Computed values

Formula, Space group, Case, Theory, Result
β-Si3N4, P63/m, "O on N's site next to interstitial O, charge -3, on the N site with 3 Si at 1.73 to 1.74 Å, atom: O with 3 Si at 1.72 to 1.82 Å and 1 N at 2.18 Å, part of the defect", r²SCAN, net Bader charge on O in the ground state -1.67 e
beta-Ga2O3, #12, "Li(i) center, net charge +1 e", r²SCAN, ⟨q_Bader⟩ over 3 O atoms at 1.8 Å from the defect centre -1.34 e; Bader effective charge of an individual O atom at a distance of 2.2 Å from the defect center -1.33 e; Bader effective charge of an individual Ga atom at a distance of 2.3 Å from the defect center 1.97 e; Bader effective charge of an individual Ga atom at a distance of 2.4 Å from the defect center 1.88 e; ⟨q_Bader⟩ over 2 Ga atoms at 2.6 Å from the defect centre 1.89 e; ⟨q_Bader⟩ over 3 O atoms at 3.0 Å from the defect centre -1.30 e
clean α-Al2O3(0001), -, "O atom (bonded to N, and to Al of the surface) of intact adsorbed N2O, coverage 0.73 × 10¹⁴ cm⁻²", r2SCAN on r2SCAN+rVV10 geometries, net Bader charge of the oxygen atom in the ground state -0.48 e
c-In2O3, -, "O(i)-Si(In) complex, q = +1, 6-fold coordinated In site, host In–O bond lengths 2.13–2.23 Å", r²SCAN, "partial charge q from Bader analysis of one O atom 2.5 Å away from the defect center, the higher in signed value of 2 types there -1.26 e; ⟨q_Bader⟩ over 2 In atoms at 3.3 Å from the defect centre 1.94 e; ⟨q_Bader⟩ over 4 In atoms at 3.4 Å from the defect centre 1.94 e; Bader effective charge of an individual O atom at a distance of 3.4 Å from the defect center -1.28 e; Bader effective charge of an individual O atom at a distance of 3.8 Å from the defect center -1.27 e; Bader effective charge of an individual In atom at a distance of 3.8 Å from the defect center 1.92 e"